DFT results

## Au (space group #225), tensile axis ∥ [110], all other σij = 0
GGA-PBEsol results
remark: not checked against measurements; so low a stress is rough, and there may be a later peak
engineering tensile strain at peak stress: 5.0 %

## NiSi (space group Pnma), MnP-type structure, axes b < a < c, in tension along [101], other stresses relaxed
GGA-PBEsol results
remark: not checked against measurements; not well converged with the k-mesh, so an early peak may not be real; the crystal gives way abruptly
engineering tensile strain at peak stress: 3.8 %

## Rh (space group #225), tensile axis ∥ [111], all other σij = 0
r²SCAN results
remark: not checked against measurements; run without spin, though a magnetic state lies lower at the highest stress; in r2SCAN an instability sets in before the peak
engineering tensile strain at peak stress: 20 %

## Si (space group #227), tensile axis ∥ [211], all other σij = 0
r²SCAN results
remark: not checked against measurements
engineering tensile strain at peak stress: 20 %

## Al2O3 (space group #167), corundum structure, uniaxial tension along [10-10], all other stress components relaxed
RPBE results
remark: not checked against measurements
engineering tensile strain at peak stress: 10 %

## HfO2 (space group #14), tensile loading ∥ [001], lateral and shear stresses relaxed, baddeleyite structure, a < b < c, monoclinic angle β = 100°
r²SCAN results
remark: not checked against measurements
engineering tensile strain at peak stress: 7.5 %

## Al (space group #225), tensile axis ∥ [211], all other σij = 0
RPBE results
remark: not checked against measurements; in r2SCAN an instability sets in before the peak
engineering tensile strain at peak stress: 17.5 %

## SiC (space group #186), 4H polytype, [2-1-10] uniaxial tension, all other stress components zero
GGA-PBEsol results
remark: not checked against measurements
engineering tensile strain at peak stress: 27.5 %